Calculated properties

r²SCAN+SOC gives cubic GeSbV6 in Pm-3 a density of electronic states g(E) within roughly 0.4 eV on either side of the Fermi level of 1.068 states/eV per atom.